1. palladium silver telluride (Pd4AgTe) in P21/m, (001)-oriented surface: r2SCAN+rVV10 work function 4.61 eV
2. Ta-Ga-Al compound TaGaAl2 in I4/mmm, (101)-oriented surface: r2SCAN work function 4.51 eV